Calculated properties

DFT-PBEsol predicts that cubic MgTi2O4 (at a pressure of 2.5 GPa) has a volume of 10.6 Å³ per atom.

r2SCAN+rVV10 gives W2SeTe3 (P-6m2) (P3m1 configuration, 0% heteroatomic pairs) a computed band gap of 0.38 eV.

MACE-MPA-0 (machine-learned potential) predicts that HfNb3Si3Ge (Pm) (remark: without LO-TO splitting) has a highest zone-center phonon of 398 cm⁻¹.

PET-OMat-S (machine-learned potential) gives InGaAs2 (P3m1) a volume of 26.8 Å³ per atom.

PBE+U gives Ba4Y2Mn7O15 (Cmmm) a formation energy of -2.60 eV per atom.

DFT-PBE gives FePdB2 (Amm2) (under biaxial strain of +2.4% in the (001) plane, other dimensions fixed) a mean distance to the nearest neighbour of 2.016 Å, a shortest distance from Fe to its first shell of neighbours of 2.166 Å and a longest distance from Fe to its first shell of neighbours of 2.284 Å.

r2SCAN+D3(BJ) predicts that WMo3S6Se2 (Cm) has a shortest distance from W to its first shell of neighbours of 2.398 Å and a longest distance from W to its first shell of neighbours of 2.527 Å.

PW91 predicts that Al4PSb3 (Pmm2) (biaxially strained by +1% in the (001) plane) has a computed band gap of 0.65 eV.

PET-OMat-S (machine-learned potential) gives NiIn2 (Fm-3m) a formation energy of -0.13 eV per atom.

DFT-PBEsol gives PtHg2 (P4/mmm) (uniaxially strained by -1.5% along [110]) a lowest optical phonon at the zone centre (negative if imaginary) of 50.32 cm⁻¹.

BLYP gives RuVO4 (Cmmm) (remark: doubtful: it includes the strain energy of another functional's geometry) a formation energy of -1.94 eV per atom.

CHGNet 0.3.0 (machine-learned potential) predicts that ReMoO6 (P4/mmm) (biaxially strained by +2% in the (001) plane) has an energy relative to the unstrained cell of 13.64 meV/atom and a mean in-plane stress, positive in tension of 7.764 GPa.

PET-OMat-S (machine-learned potential) predicts that α-titanium aluminium carbide 312 (biaxially strained by -1.5% in the (0001) plane) has an energy relative to the unstrained cell of 6.996 meV/atom and a mean in-plane stress, positive in tension of -6.034 GPa.

DFT (LDA) predicts that AuGaSe2 (P3m1) has a density of states within about 0.2 eV of the Fermi level of 0.279 states/eV per atom.

DFT-PBEsol gives a sheet of In3Al2GaSe6 (+0.75% biaxial strain in its plane) (remark: doubtful) an electron affinity of 4.43 eV.

PBE+U gives Ba4Ni6SO16 (Fmm2) a volume of 17.4 Å³ per atom.

DFT-PBE gives HfNbO4 (Pc) a density of 8.184 g/cm³, a mean distance to the nearest neighbour of 2.074 Å, a lattice constant a of 5.104 Å, a lattice constant b of 5.140 Å, a lattice constant c of 5.299 Å and a β of the conventional cell of 101.7 °.

revPBE predicts that Ti4WC5 (R-3m) (uniaxially strained by +2% along [0001]) has a density of states within about 0.2 eV of the Fermi level of 0.220 states/eV per atom.

LAK predicts that ilmenite cadmium metatitanate (R-3) has an electron effective mass of 2.05 electron masses.

DFT-PBEsol predicts that Zr4GeSb7 (Pm) has a formation energy of -0.64 eV per atom.

DFT (LDA) gives MgCdSeTe (Pmm2) a computed band gap of 1.05 eV.

DFT-PBE predicts that MgZnO2 (P3m1) has a volume of 12.3 Å³ per atom.

DFT-PBEsol gives CaSn2Sb2 (P-3m1) a formation energy of -0.26 eV per atom.

DFT-PBE gives Al3Ga3WO12 (R3) a volume of 9.9 Å³ per atom.